First-principles data

ordered Cs0.5K1.5NaBi (P3m1, No. 156) | r²SCAN+rVV10 shifted to the HSE06 gap | calculated blueshift of the absorption onset from the bandgap 0.22 eV | optical absorption edge at 10 μm⁻¹ (direct transitions only) 1.78 eV | direct optical absorption coefficient α at λ = 589 nm 34 per μm | limiting efficiency of a 0.5-micrometre-thick solar cell based on the direct absorption spectrum 10.5 %
C40H28N2NiO6 (P-1, No. 2) | r²SCAN+rVV10 shifted to the HSE06 gap | calculated blueshift of the absorption onset from the bandgap 0.09 eV | optical absorption edge at 10 μm⁻¹ (direct transitions only) 2.53 eV | direct optical absorption coefficient α at λ = 589 nm 0.00 per μm | limiting efficiency of a 0.5-micrometre-thick solar cell based on the direct absorption spectrum 17.5 %
MgMnV2O6 (C2/c) | r²SCAN+U shifted to the HSE06 gap | calculated blueshift of the absorption onset from the bandgap 0.10 eV | optical absorption edge at 10 μm⁻¹ (direct transitions only) 2.49 eV | direct optical absorption coefficient α at λ = 589 nm 0.00 per μm | limiting efficiency of a 0.5-micrometre-thick solar cell based on the direct absorption spectrum 15.2 %
La5AgS8 (I-4, No. 82) | r²SCAN shifted to the HSE06 gap | calculated blueshift of the absorption onset from the bandgap 0.42 eV | optical absorption edge at 10 μm⁻¹ (direct transitions only) 3.27 eV | direct optical absorption coefficient α at λ = 589 nm 0.00 per μm | limiting efficiency of a 0.5-micrometre-thick solar cell based on the direct absorption spectrum 5.3 %
FeUSe3 (Cmcm) | r²SCAN shifted to the HSE06 gap | calculated blueshift of the absorption onset from the bandgap 0.08 eV | optical absorption edge at 10 μm⁻¹ (direct transitions only) 1.51 eV | direct optical absorption coefficient α at λ = 589 nm 21 per μm | limiting efficiency of a 0.5-micrometre-thick solar cell based on the direct absorption spectrum 31.5 %
Ag4CdGe2S7 (Cc, No. 9) | r²SCAN shifted to the HSE06 gap | calculated blueshift of the absorption onset from the bandgap 0.11 eV | optical absorption edge at 10 μm⁻¹ (direct transitions only) 2.94 eV | direct optical absorption coefficient α at λ = 589 nm 3.2 per μm | limiting efficiency of a 0.5-micrometre-thick solar cell based on the direct absorption spectrum 22.0 %
ScMoO4 (Pbcn) | r²SCAN+U shifted to the HSE06 gap | calculated blueshift of the absorption onset from the bandgap 0.21 eV | optical absorption edge at 10 μm⁻¹ (direct transitions only) 1.74 eV | direct optical absorption coefficient α at λ = 589 nm 12 per μm | limiting efficiency of a 0.5-micrometre-thick solar cell based on the direct absorption spectrum 25.1 %
K2GeTe4 (P21/c, No. 14) | r²SCAN+rVV10 shifted to the HSE06 gap | calculated blueshift of the absorption onset from the bandgap 0.18 eV | optical absorption edge at 10 μm⁻¹ (direct transitions only) 2.13 eV | direct optical absorption coefficient α at λ = 589 nm 9.5 per μm | limiting efficiency of a 0.5-micrometre-thick solar cell based on the direct absorption spectrum 22.7 %
Ca2BiIrO8 (Cmmm) | r²SCAN shifted to the HSE06 gap | calculated blueshift of the absorption onset from the bandgap 0.31 eV | optical absorption edge at 10 μm⁻¹ (direct transitions only) 1.63 eV | limiting efficiency of a 0.5-micrometre-thick solar cell based on the direct absorption spectrum 23.6 %
Ba6PdSe5 (C2/m, No. 12) | r²SCAN+rVV10 shifted to the HSE06 gap | calculated blueshift of the absorption onset from the bandgap 0.11 eV | optical absorption edge at 10 μm⁻¹ (direct transitions only) 2.29 eV | direct optical absorption coefficient α at λ = 589 nm 0.00 per μm | limiting efficiency of a 0.5-micrometre-thick solar cell based on the direct absorption spectrum 16.8 %
Ba4SrRu3O12 (P63mc, No. 186) | r²SCAN shifted to the HSE06 gap | calculated blueshift of the absorption onset from the bandgap 0.18 eV | optical absorption edge at 10 μm⁻¹ (direct transitions only) 2.18 eV | direct optical absorption coefficient α at λ = 589 nm 5.2 per μm | limiting efficiency of a 0.5-micrometre-thick solar cell based on the direct absorption spectrum 20.9 %
PdIrVO6 (P-31c, No. 163) | r²SCAN shifted to the HSE06 gap | calculated blueshift of the absorption onset from the bandgap 0.01 eV | optical absorption edge at 10 μm⁻¹ (direct transitions only) 0.86 eV | direct optical absorption coefficient α at λ = 589 nm 75 per μm | limiting efficiency of a 0.5-micrometre-thick solar cell based on the direct absorption spectrum 26.3 %
In2ZrF6 (P-3m1, No. 164) | r²SCAN+rVV10 shifted to the HSE06 gap | calculated blueshift of the absorption onset from the bandgap 1.09 eV | optical absorption edge at 10 μm⁻¹ (direct transitions only) 2.69 eV | direct optical absorption coefficient α at λ = 589 nm 0.00 per μm | limiting efficiency of a 0.5-micrometre-thick solar cell based on the direct absorption spectrum 5.7 %
LaAg3S3 (R-3, No. 148) | r²SCAN shifted to the HSE06 gap | calculated blueshift of the absorption onset from the bandgap 0.07 eV | optical absorption edge at 10 μm⁻¹ (direct transitions only) 3.34 eV | direct optical absorption coefficient α at λ = 589 nm 0.00 per μm | limiting efficiency of a 0.5-micrometre-thick solar cell based on the direct absorption spectrum 15.6 %
Li3Sc3TiSe8 (R-3m, No. 166) | r²SCAN shifted to the HSE06 gap | calculated blueshift of the absorption onset from the bandgap 0.04 eV | optical absorption edge at 10 μm⁻¹ (direct transitions only) 2.20 eV | direct optical absorption coefficient α at λ = 589 nm 8.8 per μm | limiting efficiency of a 0.5-micrometre-thick solar cell based on the direct absorption spectrum 32.1 %
ordered Mg0.5Hg0.5Se (P3m1, No. 156) | r²SCAN+rVV10 shifted to the HSE06 gap | calculated blueshift of the absorption onset from the bandgap 0.03 eV | optical absorption edge at 10 μm⁻¹ (direct transitions only) 2.41 eV | direct optical absorption coefficient α at λ = 589 nm 7.8 per μm | limiting efficiency of a 0.5-micrometre-thick solar cell based on the direct absorption spectrum 31.9 %